Calculated properties

Calculations on ordered MgZr0.5Ti0.5 in P4mm with r²SCAN yield a colour CIELAB (L*) of 84, a colour CIELAB (a*) of 0.00, a colour CIELAB (b*) of -1 and a colour CIELAB (C*) of 1.

With r²SCAN, we obtain for NiCs2H6 in Fm-3m a bulk modulus of 14 GPa.

Calculations on Mn7Hf4Ge6 in Im-3m with r²SCAN yield a nearest neighbours (Mn–Ge) of 2.51 Å and a nearest neighbours (Hf–Mn) of 2.86 Å.

Calculations on Ag2Pd2Y3 in Cmmm with r²SCAN yield a field gradient Vzz (Pd) of -12.5 ×10²¹ V/m², a field gradient's asymmetry (Pd) of 0.99, a quadrupole coupling size (Pd) of 200 MHz, a highest NQR line (Pd) of 53.0 MHz, a field gradient Vzz (Ag) of -7.42 ×10²¹ V/m² and a field gradient's asymmetry (Ag) of 0.26.

With r²SCAN+rVV10 shifted to the HSE06 gap, we obtain for Ca3AsP2 in P-62m a refractive index at 589 nm (across c) of 2.81 and a refractive index at 589 nm (along c) of 4.08.

Calculations on PuFr2Br6 in P-3m1 with r²SCAN+rVV10 yield a hole mass (along c) of 1.8 m_e.

Calculations on RuPdGaAl in Pmmm with r²SCAN yield an energy of formation of -0.70 eV per atom.

Calculations on Sn4Ca4Sr3 in Immm with r²SCAN yield a mean Bader basin volume (Sr) of 24.3 Å³, a mean Bader basin volume (Ca) of 16.9 Å³ and a mean Bader basin volume (Sn) of 60.2 Å³.

Calculations on Co2RhSe6 in C2/m with r²SCAN yield a permittivity at 633 nm (ε1) of 12 and a permittivity at 633 nm (ε2) of 25.

With r²SCAN, we obtain for ZnRu5Hf2B2 in P4/mbm an energy of formation of -0.60 eV per atom.

Calculations on PtRh in Pmmn with r²SCAN yield a net moment of 0.12 μB per atom.

Calculations on the 119Sn Mössbauer spectrum of half-Heusler HfNiSn in F-43m with r²SCAN yield an isomer shift against CaSnO3 or SnO2 (Sn) of 1.45 mm/s and a quadrupole splitting (Sn) of 0.00 mm/s.